At the DFT-r2SCAN level, ZrVSi (space group I4/mmm) shows a magnetization M of 0.00 μB per atom. At the r²SCAN+U level, Pb<sub>2</sub>VO(AsO<sub>4</sub>)<sub>2</sub> (space group P2<sub>1</sub>/c) shows a magnetization M of 0.07 μB per atom.